- Ni5Cu2Au2 in Immm: PBEsol mean distance from Au to its 12 nearest neighbours 2.612 Å
- V2Pd3Au3 in Fmmm: r2SCAN mean distance from Au to its 12 nearest neighbours 2.822 Å
- Ag3AuGa3 in Amm2: r2SCAN mean distance from Au to its 12 nearest neighbours 2.893 Å
- IrNi5CuAu in Immm: PBEsol mean distance from Au to its 12 nearest neighbours 2.561 Å
- RhPdAu7 in Imm2: r2SCAN mean distance from Au to its 12 nearest neighbours 2.879 Å
- FeAu5 in C2/m: r2SCAN mean distance from Au to its 12 nearest neighbours 2.896 Å
- Mg2Pd5Ag2Au3 in C2/m: r2SCAN mean distance from Au to its 12 nearest neighbours 2.837 Å, mean distance from Ag to its 12 nearest neighbours 2.844 Å
- NiAu2Ag3Pd6In3 in Cm: r2SCAN mean distance from Au to its 12 nearest neighbours 2.863 Å, mean distance from Ni to its 12 nearest neighbours 2.839 Å
- Ag4Au4Al in Cm: r2SCAN mean distance from Au to its 12 nearest neighbours 2.897 Å
- FeCoNiAu3 in Pm: PBEsol mean distance from Au to its 12 nearest neighbours 2.719 Å
- Ag12In3Au in Fmm2: r2SCAN mean distance from Au to its 12 nearest neighbours 2.928 Å
- Mg2Pd5Au5 in C2/m: r2SCAN mean distance from Au to its 12 nearest neighbours 2.840 Å
- Au9Cu in P2/m: r2SCAN mean distance from Au to its 12 nearest neighbours 2.923 Å
- Pd16AgAu in C2/m: r2SCAN mean distance from Au to its 12 nearest neighbours 2.792 Å, mean distance from Ag to its 12 nearest neighbours 2.789 Å
- Ti4Ag3Au5 in Imm2: r2SCAN mean distance from Au to its 12 nearest neighbours 2.928 Å